{"compound": "MgZn2S2Te", "space_group": "Imm2, #44", "system": "(100)-oriented surface, 6.0 Å film", "method": "LDA", "ionization potential [eV]": 5.40}
{"compound": "ordered In0.75Ga0.25As", "space_group": "P3m1, #156", "system": "(11-20)-oriented surface, 10.5 Å film", "method": "HISS+SOC", "ionization potential [eV]": 5.52}
{"compound": "CsAgBr2", "space_group": "P4/nmm", "system": "(001) surface, 10.1 Å film", "method": "r²SCAN", "ionization potential [eV]": 5.39}
{"compound": "Pb3SSe2", "space_group": "P-3m1", "system": "(11-20) surface, 4.3 Å film", "method": "PBEsol", "ionization potential [eV]": 4.80}
{"compound": "BaV2F12", "space_group": "P1, #1", "system": "ultrathin sheet, 1 layer", "method": "HISS", "ionization potential [eV]": 12.53}
{"compound": "marcasite-type OsTe2", "system": "(010)-oriented surface, 16.0 Å film", "method": "N12", "ionization potential [eV]": 4.40}
{"compound": "Zr2N2O", "space_group": "I4/mmm, #139", "system": "(100)-oriented surface, 10.0 Å film", "method": "r²SCAN", "ionization potential [eV]": 4.80}
{"compound": "CdHg2Zn2Te5", "space_group": "R3m, #160", "system": "(010)-oriented surface, 6.7 Å film", "method": "PBEsol", "ionization potential [eV]": 5.11}